Simulation summary

Crystal & Space group & Case & Functional & Remark & Result \\
\hline
Er4Sb3Se & R-3m & (01-18) face & r²SCAN & on (01−18), next to Er & energy barrier for dissociating gaseous H2 on the surface (r²SCAN) 0.902 eV; E_a(H2* dissociation, r2SCAN) 1.13 eV; r2SCAN TS energy for H2 dissociation relative to the gas-phase molecule and clean surface 0.90 eV; H2 dissociated-state energy with the fragments next to each other (r2SCAN meta-GGA) 0.20 eV \\
MoBe12 & I4/mmm & (101) surface & r²SCAN & on the first side of (101), with the saddle 0.87 eV below the gas & energy barrier for dissociating gaseous H2 on the surface (r²SCAN) 0 eV \\
La4Zn2O & Fd-3m & (100) surface & the study of a molecule's splitting in DFT (r²SCAN, on a path from the gas that only a learned potential relaxed) & on the La side of (100) & energy barrier for dissociating gaseous H2 on the surface (r²SCAN) 0 eV \\
Y2CuS & Cmcm & (010) face & the study of a molecule's splitting in DFT (r²SCAN, on a path from the gas that only a learned potential relaxed) & on the Y side of (010) & energy barrier for dissociating gaseous H2 on the surface (r²SCAN) 0 eV \\
YNi4Si & Cmmm & (110) surface & r²SCAN & on the Ni side of (110), with the saddle 0.24 eV below the gas & energy barrier for dissociating gaseous H2 on the surface (r²SCAN) 0 eV \\
NaAuGe & Imm2 & (011) face & r²SCAN & on the NaAu side of (011), next to Au & energy barrier for dissociating gaseous H2 on the surface (r²SCAN) 0.844 eV; r2SCAN TS energy for H2 dissociation relative to the gas-phase molecule and clean surface 0.84 eV \\
Cu2MgGeTe4 & I-42m & (102) face & r²SCAN & on (102), next to Ge and Te & energy barrier for dissociating gaseous H2 on the surface (r²SCAN) 0.865 eV; r2SCAN TS energy for H2 dissociation relative to the gas-phase molecule and clean surface 0.87 eV; H2 dissociated-state energy with the fragments next to each other (r2SCAN meta-GGA) -0.02 eV \\
Zr5Pb3Sn & P63/mcm & (10-10) surface & r²SCAN & on (10−10), with the saddle 0.20 eV below the gas & energy barrier for dissociating gaseous H2 on the surface (r²SCAN) 0 eV \\